DFT results

Compound, Symmetry, Functional, Highest zone-center phonon frequency of the computed cell [cm⁻¹]
ordered Mg₀.₂₅Zn₀.₇₅S₀.₇₅Se₀.₂₅, "Cm, #8", DFT-PBEsol, 352.4